Calculated properties

r2SCAN gives MgPtIn [P-62m] a bulk modulus of 90 GPa.
r2SCAN predicts that LaMnRhSi2 [I-4m2] has a plasma frequency of 2.12 eV, a rms Fermi velocity of 2.69 ×10⁵ m/s, a resistivity times mean free path of 32.3 ×10⁻¹⁶ Ω m², a lowest plasma frequency of 2.05 eV, a highest plasma frequency of 2.25 eV and a resistivity times mean free path along best axis of 26.3 ×10⁻¹⁶ Ω m².
r2SCAN+U+rVV10 gives VO(SO4)·6H2O [P-1] a magnetisation of 0.054 T.
HSE06 predicts that C17H15BrO3 [P-1] has a calculated band gap of 2.55 eV.
r2SCAN+rVV10 shifted to the HSE06 gap predicts that Rb3Ho2TmTe6 [C2/m] has a refractive index at 589 nm (perpendicular to the ab plane) of 2.56, a refractive index at 589 nm (along b) of 2.81 and a refractive index at 589 nm (along a) of 2.81.
r2SCAN predicts that Sc2CuSb4 [P-4m2] has a wavelength (dip in reflectance) of 570 nm and a reflectance (dip in reflectance) of 52 %.
r2SCAN gives Sc6Ni5Ge [Immm] a states at the Fermi level per eV per atom of its element (Sc 3d) of 0.55, a states at the Fermi level per eV per atom of its element (Ni 3d) of 0.52, a states at the Fermi level per eV per atom of its element (Ge 4s) of 0.027 and a states at the Fermi level per eV per atom of its element (Ge 4p) of 0.37.
r2SCAN predicts that ScZr2 [C2/m] has a permittivity at 633 nm (ε1) of 0.52 and a permittivity at 633 nm (ε2) of 28.
r2SCAN+U predicts that Gd3Fe4AmO12 [Pm] has an electron density of states mass of 6.7 m_e, an effective density of conduction states at 300 K of 4.3e+20 per cm³, a distance to the next conduction band of its spin of 0.73 eV, a distance to the conduction bottom of the other spin of 0.80 eV, a hole density of states mass of 16 m_e and an effective density of valence states at 300 K of 1.6e+21 per cm³.
r2SCAN gives MgTiIrGa [F-43m] a states at Fermi level with spin-orbit coupling of 0.27 per eV per atom.
r2SCAN gives Ca2NpTaN5 [Cmc21] an electrons per atom (filled shells, N 2p) of 4.1 and a band centre from the valence band top (filled shells, N 2p) of -2.09 eV.
r2SCAN+U gives CrWO4 [P21/c] an energy above hull of 34 meV/atom and a density of 7.74 g/cm³.
GW (G0W0 from r2SCAN) predicts that 1T-platinum disulfide has a calculated least direct gap of 1.47 eV, a quasiparticle weight at valence top of 0.74, a quasiparticle weight at conduction bottom of 0.76, a calculated band gap with spin-orbit coupling of 1.24 eV and a calculated least direct gap with spin-orbit coupling of 1.53 eV. Experimentally, it has a band gap of 0.95 eV.
r2SCAN gives SrRhPdP2 [I-4m2] an electrons per atom (filled shells, Rh 4d) of 8.5, a band centre from the Fermi level (filled shells, Rh 4d) of -2.72 eV, an electrons per atom (filled shells, Pd 4d) of 9.3, a band centre from the Fermi level (filled shells, Pd 4d) of -3.83 eV, an electrons per atom (filled shells, P 3p) of 3.8 and a band centre from the Fermi level (filled shells, P 3p) of -4.57 eV.
r2SCAN gives Sn-119 Moessbauer spectrometry of Ba5Sn2Bi [I4/mcm] an isomer shift against CaSnO3 or SnO2 (Sn) of 1.94 mm/s, a quadrupole splitting (Sn) of -1.71 mm/s, a field gradient Vzz (Sn) of 20.6 ×10²¹ V/m² and a field gradient's asymmetry (Sn) of 0.17.
r2SCAN+rVV10 shifted to the HSE06 gap predicts that ZnGeF4 [C2/c] has a refractive index at 589 nm (at 24° from a) of 1.70, a refractive index at 589 nm (along b) of 1.73 and a refractive index at 589 nm (at 16° from c) of 1.80.